With DFT (r2SCAN), we obtain for La3Pt4Al4 [Immm] a number of electrons in occupied 5d states per La atom of 2.2, an occupied La 5d band center relative to the Fermi level of -2.96 eV, a number of electrons in occupied 4f states per La atom of 0.2, an occupied La 4f band center relative to the Fermi level of -2.30 eV, a number of electrons in occupied 5d states per Pt atom of 9.0 and an occupied Pt 5d band center relative to the Fermi level of -3.69 eV.